DFT results

compound & case & theory & remark & log10 of the reaction probability per collision from the gas (300 °C, if the layer doesn't block it) \\
\hline
reaction Rh(EtCp)(cod)* → Rh(cod)* + (EtCp)* on Rh(111) precovered with 5.7 CO per nm² & 1.57 nm² cell, cod: 1,5-cyclooctadiene & harmonic transition-state theory on optB88-vdW//rev-vdW-DF2 & the same calculation in rev-vdW-DF2 missed its lab check on clean surfaces' barriers; any barrier to entering the layer is left out; the saddle is mainly another motion than the bond's breaking; may be too fast, as any rise to the separated fragments isn't counted & 0.0 \\